ωB97M-V//ωB97X-D3(BJ) gives the gas-phase dissociative electron attachment e⁻ + PtOBr2 → PtBr2 + O⁻ (remark: not checked against measurements; a ground state's spin is unsure) a thermochemical threshold at 0 K of 0.92 eV.
PBE0-D3(BJ)//ωB97X-D3(BJ) predicts that the gas-phase ion-pair formation e⁻ + SeCl(OiPr) → Se(OiPr)⁺ + Cl⁻ + e⁻ (remark: not checked against measurements) has a thermochemical threshold at 0 K of 7.48 eV.
PBE0-D3(BJ)//ωB97X-D3(BJ) gives e + HOI → H + IO+ + 2e (dissociative ionization, gas phase) (remark: not checked against measurements) a thermochemical threshold at 0 K of 13.71 eV.
r2SCAN-D4//ωB97X-D3(BJ) gives the gas-phase dissociative electron attachment e⁻ + Si(tBu)Cl3 → SiCl3 + tBu⁻ (remark: not checked against measurements) a thermochemical threshold at 0 K of 3.46 eV.
r2SCAN-D4//ωB97X-D3(BJ) gives the gas-phase ion-pair formation e⁻ + CoCl2(NCMe) → CoCl2⁻ + MeCN⁺ + e⁻ (NCMe: acetonitrile) (remark: not checked against measurements) a thermochemical threshold at 0 K of 10.08 eV.
CCSD(T)//ωB97X-D3(BJ) gives the gas-phase dissociative electron attachment e⁻ + Co(allyl) → Co + allyl⁻ (remark: not checked against measurements) a thermochemical threshold at 0 K of 1.69 eV.
r2SCAN-D4//ωB97X-D3(BJ) predicts that the gas-phase dissociative electron attachment e⁻ + CF3O → CF3 + O⁻ (parent molecule: trifluoromethoxy radical) (remark: not checked against measurements) has a thermochemical threshold at 0 K of 2.75 eV.
B2GP-PLYP-D3(BJ)//ωB97X-D3(BJ) predicts that the gas-phase dissociative ionization e⁻ + TeH(vinyl) → TeH⁺ + C2H3 + 2 e⁻ (remark: not checked against measurements) has a thermochemical threshold at 0 K of 11.56 eV.
r2SCAN-D4//ωB97X-D3(BJ) predicts that the gas-phase dissociative electron attachment e⁻ + GaMe2(NEt2) → GaMe(NEt2) + CH3⁻ (remark: not checked against measurements) has a thermochemical threshold at 0 K of 3.14 eV.
ωB97M-V//ωB97X-D3(BJ) gives the gas-phase dissociative electron attachment e⁻ + SiCl(OMe)3 → Si(OMe)3 + Cl⁻ (remark: not checked against measurements) a thermochemical threshold at 0 K of 1.68 eV.
ωB97M-V//ωB97X-D3(BJ) gives the gas-phase ion-pair formation e⁻ + Ru(CO)4(PMe3) → Ru(CO)3(PMe3)⁻ + CO⁺ + e⁻ (remark: not checked against measurements) a thermochemical threshold at 0 K of 14.54 eV.
B2GP-PLYP-D3(BJ)//ωB97X-D3(BJ) predicts that the gas-phase ion-pair formation e⁻ + TiF2Cl2 → TiFCl2⁺ + F⁻ + e⁻ (remark: not checked against measurements) has a thermochemical threshold at 0 K of 11.19 eV.